Simulation summary

Compound	Space group	Functional	Density [g/cm³]	Mean distance to the nearest neighbour [Å]	Lattice constant a [Å]	Lattice constant c [Å]	Mean distance from the As site to its 4 nearest neighbours [Å]
trigonal LaAgZnAs₂	P3m1, no. 156	DFT-r2SCAN	6.722	2.691	4.334	7.014	2.639